Calculated properties

| Formula | Symmetry | System | Functional | Mean nearest-neighbour distance [Å] | Slab thickness d between the centres of the outermost atoms [Å] | Shortest interatomic distance [Å] |
|---|---|---|---|---|---|---|
| rocksalt zinc oxide (001) surface | Fm$\bar{3}$m | film thickness 6.4 Å | GGA-PBEsol | 2.119 | 4.297 | 2.102 |
| ordered AlP$_{0.25}$As$_{0.25}$Sb$_{0.5}$ (010) surface | Cm | film thickness 6.2 Å | r2SCAN meta-GGA | 2.454 | 4.920 | 2.317 |